Simulation summary

Crystal	Symmetry	Functional	Electron band mass [m_e]
KMgVO4	R-3	r2SCAN	13.00
potassium diiodoaurate(I)	R-3m	r2SCAN+rVV10	0.49
Mg14ZnCrO16	Pmmm	r2SCAN+U	2.30
LiCuMnO4	Imma	r2SCAN+U	0.77
KTlGa2Br8	R-3	r2SCAN+rVV10	0.70
SnCrTlS4	Pm	r2SCAN+rVV10	0.62
K2Cs2B10O17	C2/c	r2SCAN	0.62
PtCrPaO6	P-31c	r2SCAN	2.20
GaInCa2Te5	Cmc2_1	r2SCAN+rVV10	0.73
Ti4La2O11	C2/c	r2SCAN	8.70
Y2PoSe2	Immm	r2SCAN+rVV10	0.49
U2YCs3Te6	C2/m	r2SCAN+rVV10	0.41
SnGa5Y3O14	P321	r2SCAN	0.40
CsH	Pm-3m	r2SCAN+rVV10	0.54
NpCa3Na2O6	C2/m	r2SCAN	41.00
Ca4NF5	Immm	r2SCAN	0.57
K3TlS2O8	P-3m1	r2SCAN	1.50
MgK2H2F2	I4/mmm	r2SCAN	0.55
V2MnSbO8	Cmmm	r2SCAN+U	1.20
barium zirconium trisulfide	Cc	r2SCAN+rVV10	0.34
ScCuSrTe3	Cmcm	r2SCAN+rVV10	0.64
YLi3S3	R-3	r2SCAN	1.30
YO2H2Br	P2_1/m	r2SCAN+rVV10	1.20
K2UBr5	Pnma	r2SCAN+U	7.60